{"compound": "orthorhombic InAsS3", "space_group": "Pnma, no. 62", "system": "at T = 300 K", "method": "r²SCAN+rVV10", "frequency below which heat is carried (50%) [cm-1]": 39, "frequency below which heat is carried (90%) [cm-1]": 117}
{"compound": "monoclinic AlAs3O9", "space_group": "Cc, no. 9", "method": "r²SCAN", "elastic constant (C11) [GPa]": 114, "elastic constant (C12) [GPa]": 51.2, "elastic constant (C13) [GPa]": 23.4, "elastic constant (C22) [GPa]": 135, "elastic constant (C23) [GPa]": 40.8, "elastic constant (C33) [GPa]": 91.6}
{"compound": "monoclinic GdLu3S6", "space_group": "P21/m, no. 11", "system": "at T = 600 K", "method": "r²SCAN", "median free path (heat carriers) [nm]": 15, "median speed (heat carriers) [km/s]": 2.1, "median lifetime (heat carriers) [ps]": 7.3}
{"compound": "trigonal lanthanum gallium silicate", "space_group": "P3, no. 143", "system": "electrons", "method": "HSE06+SOC", "Seebeck coefficient at 600 K (doping 1e+18 per cm³) [μV/K]": -469, "Seebeck coefficient at 600 K (doping 1e+19 per cm³) [μV/K]": -274, "Seebeck coefficient at 600 K (doping 1e+20 per cm³) [μV/K]": -105}